{"compound": "MnCoAlB2", "space_group": "Amm2", "system": "(010) surface, 8.7 Å film", "method": "DFT-r2SCAN", "surface energy γ [J/m²]": 3.13}
{"compound": "ordered Sr0.2Ca0.8O", "space_group": "C2/m", "system": "(010)-oriented surface, film 6.8 angstroms in thickness", "method": "DFT-r2SCAN", "surface energy γ [J/m²]": 1.50}
{"compound": "BrCl2LiMg", "space_group": "P2_1/m", "system": "(001)-oriented surface, film 9.0 angstroms in thickness", "method": "PET-OMat-S (machine-learned potential)", "surface energy γ [J/m²]": 0.19}
{"compound": "PdTa5", "space_group": "P4/mmm", "system": "(110)-oriented surface, film 9.3 angstroms in thickness", "method": "DFT-HSE06", "remark": "doubtful: it includes the strain energy of another functional's geometry", "surface energy γ [J/m²]": 2.57}